Compound; Case; Method; Remark; Removal energy (at the easiest site found, with any ligands taken from the surface) [eV]
La2O3 (0001) facet (hexagonal phase, hydroxylated with OH, rearranged) after an areal HCl uptake of 5.0 nm⁻²; removal of one surface atom as LaCl3(g), 1.20 nm² cell; r2SCAN+rVV10; "not checked against measurements; a rebuilt layer, which a real surface needn't reach; an upper bound"; 6.70
OH-terminated Si(111) face (OH:Si = 1:1 in the top layer) after 7.8 OH per nm² are replaced by Cl; removal of one surface atom as SiCl2(g), 1.15 nm² cell; rev-vdW-DF2//r2SCAN+rVV10; "not checked against measurements; an upper bound; its electronic state is in doubt"; 5.12
Cl adsorbed on clean Ru(10-10), coverage 4.4 nm⁻²; removal of one surface atom as RuCl3(g), 0.92 nm² cell; RPBE//r2SCAN+rVV10; "not checked against measurements; an upper bound; its electronic state is in doubt; r2SCAN+rVV10's magnetism here may be an artefact"; 7.10
amorphous Si3N4 with NH2 and NH (rearranged, 3.4 HCl adsorbed per nm²); removal of one surface atom as NH3(g), 1.16 nm² cell; rev-vdW-DF2//r2SCAN+rVV10; "not checked against measurements; a rebuilt layer, which a real surface needn't reach; an upper bound; one patch of a glass that a learned potential made; the starting surface has a lower form"; 1.22
O-covered ZrN(100) at a coverage of 14.3 O atoms/nm², starting from the clean surface; removal of one surface atom as ZrO2(g), 0.84 nm² cell; rev-vdW-DF2//r2SCAN+rVV10; "not checked against measurements; a rebuilt layer, which a real surface needn't reach; an upper bound; the slab may be too thin"; 8.27
pristine p(2×2)-reconstructed Si0.5Ge0.5(100) slab with tilted dimers after H adsorption at 8.2 per nm²; removal of one surface atom as GeH2(g), 1.23 nm² cell; rev-vdW-DF2//r2SCAN+rVV10; "not checked against measurements; a rebuilt layer, which a real surface needn't reach; an upper bound; one random arrangement of the alloy"; 3.51
bare ZrO2(001) (monoclinic, rearranged, 11.2 HF adsorbed per nm²); removal of one surface atom as H2O(g), 1.07 nm² cell; RPBE//r2SCAN+rVV10; "not checked against measurements; a rebuilt layer, which a real surface needn't reach; an upper bound"; 0.17
GaN(0001), with three F for every four top Ga atoms, after replacing 3.8 N per nm² by 3 F each; removal of one surface atom as GaF3(g), 1.05 nm² cell; r2SCAN+rVV10; "not checked against measurements; a rebuilt layer, which a real surface needn't reach; an upper bound; the polar slab has an unscreened field"; 3.03
diamond(100)-(2×1), with one H on each dimer atom, after replacing 7.9 H per nm² by Cl; removal of one surface atom as CCl4(g), 1.01 nm² cell; HSE06//r2SCAN+rVV10; "not checked against measurements; an upper bound"; 9.01
N adsorbed on clean Nb(110), coverage 6.5 nm⁻²; removal of one surface atom as Nb(g), 0.92 nm² cell; r2SCAN+rVV10; "not checked against measurements; a rebuilt layer, which a real surface needn't reach; an upper bound"; 8.43
I adsorbed on clean W(110), coverage 10.6 nm⁻²; removal of one surface atom as WI4(g), 0.85 nm² cell; r2SCAN+rVV10; "not checked against measurements; a rebuilt layer, which a real surface needn't reach; an upper bound"; 0.75
bare tetragonal SrTiO3(001), SrO-ended, after 7.4 O per nm² were each replaced by 2 F; removal of one surface atom as TiF4(g), 1.21 nm² cell; r2SCAN+rVV10; "not checked against measurements; a rebuilt layer, which a real surface needn't reach; an upper bound"; 5.62
O/Cl-Ge(111) (one Cl atop every surface Ge, 0.8 O per nm²); removal of one surface atom as GeCl(g), 1.25 nm² cell; HSE06//r2SCAN+rVV10; "not checked against measurements; a rebuilt layer, which a real surface needn't reach; an upper bound"; 3.28
reconstructed C54 TiSi2(001) slab with 15.3 O per nm² adsorbed; removal of one surface atom as SiO(g), 1.57 nm² cell; rev-vdW-DF2//r2SCAN+rVV10; "not checked against measurements; a rebuilt layer, which a real surface needn't reach; an upper bound; r2SCAN+rVV10's magnetism here may be an artefact"; 4.82
initially bare Cu(111), after adsorbing 18.2 Br per nm²; removal of one surface atom as Cu(g), 0.66 nm² cell; rev-vdW-DF2//r2SCAN+rVV10; "not checked against measurements; a lower structure may exist; a rebuilt layer, which a real surface needn't reach; an upper bound; r2SCAN+rVV10's magnetism here may be an artefact"; 3.49
hydroxylated α-Al2O3(1-102), with 4.1 terminal OH and 4.1 bridging OH per nm², after adsorbing 6.6 HF per nm²; removal of one surface atom as H2O(g), 1.22 nm² cell; rev-vdW-DF2//r2SCAN+rVV10; "not checked against measurements; a rebuilt layer, which a real surface needn't reach; an upper bound; the starting surface has a lower form"; 0.71
AlN(0001), with OH on three in four of the top Al atoms and H2O on the rest, after adsorbing 4.0 HCl per nm²; removal of one surface atom as NH3(g), 1.00 nm² cell; rev-vdW-DF2//r2SCAN+rVV10; "not checked against measurements; a rebuilt layer, which a real surface needn't reach; an upper bound; the polar slab has an unscreened field; the starting surface has a lower form"; 2.37
Cl adsorbed on clean Rh(111), coverage 5.4 nm⁻²; removal of one surface atom as RhCl3(g), 0.75 nm² cell; RPBE//r2SCAN+rVV10; "not checked against measurements; an upper bound; r2SCAN+rVV10's magnetism here may be an artefact"; 5.15
initially clean m-WO3(001) with an adsorbed HF density of 2.8 × 10¹⁴ cm⁻²; removal of one surface atom as H2O(g), 1.08 nm² cell; rev-vdW-DF2//r2SCAN+rVV10; "not checked against measurements; an upper bound"; 1.11
F-covered GaAs(110) at a coverage of 13.3 F atoms/nm², starting from the clean surface; removal of one surface atom as AsF3(g), 1.35 nm² cell; HSE06//r2SCAN+rVV10; "not checked against measurements; a rebuilt layer, which a real surface needn't reach; an upper bound"; 3.07
S adsorbed on clean Au(100), coverage 11.9 nm⁻²; removal of one surface atom as Au(g), 1.34 nm² cell; rev-vdW-DF2//r2SCAN+rVV10; "not checked against measurements; a rebuilt layer, which a real surface needn't reach; an upper bound"; 3.63
Br adsorbed on clean Mo(100), coverage 10.1 nm⁻²; removal of one surface atom as Mo(g), 0.79 nm² cell; rev-vdW-DF2//r2SCAN+rVV10; "not checked against measurements; an upper bound; r2SCAN+rVV10's magnetism here may be an artefact"; 6.85
initially bare bixbyite In2O3(111) surface at an adsorbed HCl coverage of 10.1 nm⁻²; removal of one surface atom as H2O(g), 1.78 nm² cell; r2SCAN+rVV10; "not checked against measurements; a rebuilt layer, which a real surface needn't reach; an upper bound"; 1.27
monolayer-H-terminated 4H-SiC(000-1), one H per surface C atom, after adsorbing 6.1 HF per nm²; removal of one surface atom as SiF3(g), 0.98 nm² cell; r2SCAN+rVV10; "not checked against measurements; a rebuilt layer, which a real surface needn't reach; an upper bound; on the hexagonally stacked one of this polytype's two terraces"; 3.78